Computed values

PBE predicts that BaSrHfTiO6 in F-43m, #216 (remark: doubtful: the cell and its end members may not have kept one structure) has an alloy formation enthalpy from the Fm-3m parent compounds BaSrTi2O6 and BaSrHf2O6 of 2.658 meV per atom.
PBEsol gives C substituting for N (next to 6 Al) in Al3GaN4 in Pm-3m, #221 (site fraction 1/16) a cell parameter a of 4.109 Å, an average bond length at the dopant site (6 nearest neighbors) of 2.054 Å and a ΔV/V (per-atom volumes) of 1.020 %.